Simulation summary

## SrZrSe3 (strontium zirconium selenide) (Pnma)
r2SCAN meta-GGA results
theoretical energy gap: 0.5 eV

## (110)-oriented Cu4S3Br surface (Pmn21)
r2SCAN meta-GGA results
work function φ: 5.9 eV

## SrCoF5 (P21/c)
PBEsol+DMFT at 600 K, paramagnetic results
maximum instantaneous local moment along a single axis (DMFT): 3.83 μ_B
maximum persistent local magnetic moment along one axis in the paramagnetic state (DMFT): 3.80 μ_B
paramagnetic DFT+DMFT gap: 3.88 eV

## Sr2NiRh (R3m)
r2SCAN meta-GGA results
modulus of rigidity (G): 11 GPa
E-modulus: 29 GPa